{"formula": "CaNpO₄", "sg": "C2/m, no. 12", "xc": "r2SCAN", "closest Np–O contact distance [Å]": 1.95, "closest Ca–O contact distance [Å]": 2.38}
{"formula": "CaFeN₃", "sg": "Cmcm, no. 63", "xc": "r2SCAN", "NN N–N separation [Å]": 1.22, "closest Fe–N contact distance [Å]": 1.81, "closest Ca–N contact distance [Å]": 2.49}